DFT results

## SnI2·2H2O (space group #119)
rev-vdW-DF2 results
formation energy per atom: -0.79 eV atom⁻¹

## MgPt2ZnSn2 (space group P-4m2)
r2SCAN+rVV10 results
formation energy per atom: -0.60 eV atom⁻¹

## ZrV2O7 (space group #205)
r2SCAN results
formation energy per atom: -2.89 eV atom⁻¹

## Hf2SbTe (space group #187)
rev-vdW-DF2 results
formation energy per atom: -0.54 eV atom⁻¹

## RbSnF3 (space group #160)
r2SCAN+rVV10 results
formation energy per atom: -2.65 eV atom⁻¹

## LiBO2 (space group P21/c)
r2SCAN+rVV10 results
formation energy per atom: -2.57 eV atom⁻¹
expt.: formation enthalpy -1032.2 kJ/mol (298.15 K)

## Sr2Rh2Ir3B4 (space group #12)
r2SCAN results
formation energy per atom: -0.66 eV atom⁻¹

## SrCaO2 (space group #166)
HSE06 results
formation energy per atom: -2.85 eV atom⁻¹

## Cu3VTe2S2 (space group #35)
r2SCAN results
formation energy per atom: -0.51 eV atom⁻¹

## Ca(OH)F (space group #11)
PBE0 results
formation energy per atom: -2.74 eV atom⁻¹

## ZrTe2Br2 (space group #12)
r2SCAN+rVV10 results
formation energy per atom: -1.10 eV atom⁻¹

## BaPaO3 (space group Pm-3m)
r2SCAN results
formation energy per atom: -3.45 eV atom⁻¹

## Cs2Zr3O7 (space group #113)
r2SCAN+rVV10 results
formation energy per atom: -3.03 eV atom⁻¹

## GaAlN2 (space group Pmm2)
HSE06 results
formation energy per atom: -1.01 eV atom⁻¹

## AgAuI2 (space group #122)
r2SCAN+rVV10 results
formation energy per atom: -0.04 eV atom⁻¹

## Sr3Au2Te2 (space group R-3m)
r2SCAN results
formation energy per atom: -1.47 eV atom⁻¹